First-principles data

Task: estimate the PBEsol+DMFT result for CoSiSn (space group F-43m, #216).
Answer: largest lasting moment of a d shell in the paramagnet 0.037 μB, largest instantaneous moment of a d shell 1.308 μB and mass enhancement of the quasiparticles 1.173

Q: What does PBEsol+DMFT give for Ga3LaRh (space group Fmm2, #42)?
A: The largest lasting moment of a d shell in the paramagnet is 0.055 μB, the largest instantaneous moment of a d shell is 1.163 μB and the mass enhancement of the quasiparticles is 1.031.